## Rh adatom on the B20 RhSi(100) slab ending in a mixed Rh–Si layer, most stable termination, unreconstructed
RPBE + transition-state theory with r2SCAN vibrations results
remark: the same calculation in r2SCAN missed its lab check on pure metals' adatoms; a lower path may exist
log10 D<sub>slow</sub> (defect diffusivity in cm²/s along the slower of two orthogonal surface axes, 300 °C): -14.2
decadic logarithm of δD in cm³ s⁻¹ for mass transport by surface diffusion at 100 °C along the slower of two mutually perpendicular surface axes, with the crystal at stoichiometry: -42.9
decadic logarithm of δD in cm³ s⁻¹ for mass transport by surface diffusion at 300 °C along the slower of two mutually perpendicular surface axes, with the crystal at stoichiometry: -31.5
decadic logarithm of δD in cm³ s⁻¹ for mass transport by surface diffusion at 400 °C along the slower of two mutually perpendicular surface axes, with the crystal at stoichiometry: -28.3